Computed values

| Formula | Space group | Case | Method | Remark | Result |
|---|---|---|---|---|---|
| Sr2TiRuO6 | I4/m | F at the O position (6-fold site), doped with 16.7% fluorine | LAK | - | total magnetization of the cell 1 μ_B; max. atomic spin moment ms 0.774 μ_B |
| MnCr2S4 | I41/amd | Bi substituting for Mn, 1 in 4 | PBEsol | doubtful: the moment doesn't fit the electron count, so bands are partly filled on this k-mesh | total magnetization of the cell 9.665 μ_B; max. atomic spin moment ms 3.887 μ_B |
| rutile GeO2 | P42/mnm | B substituting for Ge, 1 in 8 | PBEsol | doubtful: the moment doesn't fit the electron count, so bands are partly filled on this k-mesh | total magnetization of the cell 0.648 μ_B; max. atomic spin moment ms 0.140 μ_B |
| YTiSi | P4/nmm | neutral missing Ti atom, periodic cell with 24 atoms | r2SCAN | doubtful | total magnetization of the cell 3.736 μ_B |
| SnSi5N8 | Pm | Se substituting for N (site 6 of 8), 1 in 16 | TPSS | - | total magnetization of the cell 1 μ_B; max. atomic spin moment ms 0.275 μ_B |
| Al4PAs3 | R3m | Sn at the Al position (site 1 of 4), +3% (0001) biaxial strain ({111} of the parent cubic lattice), 1 out of 16 replaced | mBJ | doubtful: the moment doesn't fit the electron count, so bands are partly filled on this k-mesh | total magnetization of the cell 0.756 μ_B; max. atomic spin moment ms 0.132 μ_B |
| ScAgP2S6 | P-31c | Ca at the Sc position, 1/4 substitution | r²SCAN+D3(BJ) | doubtful | total magnetization of the cell 1 μ_B |
| gallium phosphide (GaP) | - | neutral Ga on the P site, periodic cell with 32 atoms | PW91 | doubtful: the moment doesn't fit the electron count, so bands are partly filled on this k-mesh | total magnetization of the cell 0.889 μ_B; max. atomic spin moment ms 0.105 μ_B |
| Tl4GeSnF12 | P-3m1 | neutral missing F atom (next to 1 Sn), periodic cell with 36 atoms | r2SCAN | - | total magnetization of the cell 1 μ_B; max. atomic spin moment ms 0.094 μ_B |
| HfCoNiSi2 | I-4m2 | neutral Si on the Co site, periodic cell with 25 atoms | r2SCAN | doubtful | total magnetization of the cell 4.473 μ_B |
| SnPtS4 | C2/m | As at the S position (next to 2 Pt and 1 Sn), 1/24 substitution | PBE0 | - | total magnetization of the cell 0.999 μ_B; max. atomic spin moment ms 0.256 μ_B |
| Ge2SSe3 | C2 | vanadium at the Ge position (next to 2 S and 2 Se), 1/12 substitution | PBE | - | total magnetization of the cell 1 μ_B; max. atomic spin moment ms 1.100 μ_B |